Simulation summary

isolated slab with 8 metal-atom layers built from bulk ferroelectric Pca21 HfO₂ in the (101) orientation, polar axis along c, 1 NH₃ adsorbed on each surface per 36 Å² cell by r²SCAN on r²SCAN+rVV10 geometries (remark: not checked against measurements; it may have no barrier to the lower form; sensitive to the arrangement of H; only metastable) -> vacuum level at the polarization's positive face minus that at its negative face -2.25 eV
a free-standing (001) film of 4 cation layers cut from polar orthorhombic (Pca21) ZrO2, polar axis c, with 2 H2O taken up on each face and 1 × (H⁺ taken off on the positive face and H⁺ added on the negative face) per 27 Å² cell by HSE06 on r²SCAN+rVV10 geometries (remark: not checked against measurements; sensitive to the arrangement of H) -> vacuum level at the polarization's positive face minus that at its negative face 0.47 eV
isolated slab with 6 metal-atom layers built from bulk ferroelectric Pca21 Hf₀.₅Zr₀.₅O₂ in the (001) orientation, polar c axis, layer-by-layer Hf/Zr ordering, coverage of 2 H₂O on each face with 1 H⁺ relocated from the positive to the negative face, both per 26 Å² by r²SCAN on r²SCAN+rVV10 geometries (remark: not checked against measurements; sensitive to the arrangement of H) -> vacuum level at the polarization's positive face minus that at its negative face 0.53 eV
freestanding (0001)-oriented film of wurtzite AlN (P63mc, 6 cation layers thick), adsorption of OH⁻ at the positive polar face and H⁺ at the opposite face, each at an areal density of 3 per 33 Å², 2×2 cell by LDA on r²SCAN+rVV10 geometries (remark: not checked against measurements; sensitive to the arrangement of H) -> vacuum level at the polarization's positive face minus that at its negative face 1.55 eV
freestanding (0001)-oriented film of wurtzite ZnO (P63mc, 7 cation layers thick), nothing adsorbed on either face by PBEsol on r²SCAN+rVV10 geometries (remark: not checked against measurements; unsure, as the film's gap is nearly or fully closed in r2SCAN+rVV10) -> vacuum level at the polarization's positive face minus that at its negative face -3.73 eV